| compound | space group | functional | result |
|---|---|---|---|
| Cr$_4$AlC$_2$P | P-6m2 | r2SCAN | largest spin moment within a sphere 1.65 μB; best other order less best altermagnet -153 meV per magnetic atom |
| LiAc$_3$Co$_2$O$_9$ | P-3m1 | r²SCAN+U | energy of formation -2.60 eV/atom |